First-principles data

1. bare W(110), ordered monolayer of the amine C18H39N (R-NH2 → RNH2*, R = octadecyl), 4.72 molecules per nm², 1 per cell: rev-vdW-DF2 (remark: this kind of calculation missed its lab check; such tilts were far too large) tilt of the tails from the surface normal 32 degrees